{"formula": "CoNi2", "sg": "I4/mmm", "case": "+1% biaxial strain in the (001) plane, other dimensions held", "xc": "PBEsol", "lowest ω_opt(Γ) (< 0 if imaginary) [1/cm]": 187.5}
{"formula": "SiGe", "sg": "P63mc", "xc": "HSE06", "computed Eg [eV]": 1.1, "lab value": "Si0.5Ge0.5 (alloy, amorphous): optical gap 1.45 eV (film, hydrogenated a-Si,Ge:H, about 50 at.% Ge, glow discharge, Tauc plot)"}
{"formula": "Y4Bi3Sb", "sg": "No. 65", "xc": "OFR2", "average DOS within approximately ±0.2 eV of the Fermi level [states/eV per atom]": 0.126}
{"formula": "orthorhombic SiS2", "xc": "vdW-DF3-opt1", "computed Eg [eV]": 2.7}
{"formula": "MgCdPb2N4", "sg": "No. 82", "xc": "SevenNet-l3i5 (machine-learned potential)", "remark": "without LO-TO splitting", "highest phonon wavenumber at q = 0 (without LO–TO splitting) [1/cm]": 491}
{"formula": "Pb2Zn2SeSTe2", "sg": "Pm", "xc": "N12", "cell volume per atom [Å^3/atom]": 28}
{"formula": "La2CuGaAl6", "sg": "P4mm", "xc": "LAK", "formation energy per atom [eV/atom]": -0.5}
{"formula": "BaPdZn2Si", "sg": "No. 107", "case": "sheared by +1.5% between the [110] and [001] axes", "xc": "PBEsol", "remark": "without LO-TO splitting", "highest phonon wavenumber at q = 0 (without LO–TO splitting) [1/cm]": 285}
{"formula": "NiGeO3", "sg": "No. 161", "xc": "PET-OMat-S (machine-learned potential)", "remark": "not the ground state; without LO-TO splitting", "highest phonon wavenumber at q = 0 (without LO–TO splitting) [1/cm]": 679}
{"formula": "Na2AgAsO4", "sg": "No. 82", "xc": "BEEF-vdW", "remark": "doubtful: the result may have an error that comes from the set-up or the analysis", "lowest ω_opt(Γ) (< 0 if imaginary) [1/cm]": -129.7}
{"formula": "Ga7P3As3Sb", "sg": "No. 160", "case": "under uniaxial strain of +1.2% in the [0001] direction", "xc": "PBEsol", "elastic strain energy [meV/atom]": 1.324, "axial stress under uniaxial loading (tensile positive) [GPa]": 1.566}
{"formula": "NaYOsH6", "sg": "No. 216", "xc": "HSE06", "remark": "without LO-TO splitting", "highest phonon wavenumber at q = 0 (without LO–TO splitting) [1/cm]": 2006}
{"formula": "Li2PdO3", "sg": "C2/m", "xc": "SevenNet-0 (machine-learned potential)", "formation energy per atom [eV/atom]": -1.3}
{"formula": "BeAg2TiSe4", "sg": "I-4", "case": "at 3 GPa", "xc": "r2SCAN", "lowest ω_opt(Γ) (< 0 if imaginary) [1/cm]": 21.65, "mean electronic dielectric constant ε∞": 8.848, "polarization-averaged long-wavelength refractive index": 2.974}
{"formula": "HfTiN2O", "sg": "No. 107", "xc": "mTASK", "computed smallest direct gap [eV]": 2.189}
{"formula": "Mg2Y", "sg": "No. 227", "xc": "HSE12s", "lowest ω_opt(Γ) (< 0 if imaginary) [1/cm]": 100.9}